First-principles data

Compound	Space group	System	Functional	ε_⊥ (normal to the (001) plane) [%]
CdAs2	I4122	-1.6% biaxial strain in the (001) plane	DFT (PBEsol)	1.356